Calculated properties

## fluorinated m-HfO2(-111) with 18.3 F/nm², reaction Hf* + 4 F* + PMe3(g) → Hf vacancy + HfF4(PMe3)(g) at a top Hf atom (originally bonded to 6 F; already out on the surface, 6.3 Å from its lattice site), reconstructed surface, 1.31 nm² cell
r2SCAN+rVV10 results
remark: not checked against measurements; the surface has many rebuilt forms, and lower ones may exist; the surface is metastable, as it has a lower form
overall reaction energy per removed atom: 1.60 eV